Computed values

formula & space group & functional & result \\
\hline
Cs$_{3}$Gd$_{2}$Cl$_{9}$ & R-3c & r2SCAN+rVV10 & average on-site plus induced spin moment μ$_{s}$ per Gd 7 Bohr magnetons \\
Nd$_{3}$BeCrS$_{7}$ & P6$_{3}$ & r2SCAN & average on-site plus induced spin moment μ$_{s}$ per Cr 2.88 Bohr magnetons \\